Simulation summary

- tetragonal barium titanate, Ge<sub>Ti</sub>: HSE (remark: the perfect host is probably unstable at 0 K) nearest-neighbor Ge-O distance (charge state +1) 1.81 Å, Ge displacement from the ideal lattice site, charge state +1 0.23 Å, nearest-neighbor Ge-O distance (charge state 0) 1.84 Å, Ge displacement from the ideal lattice site, charge state 0 0.03 Å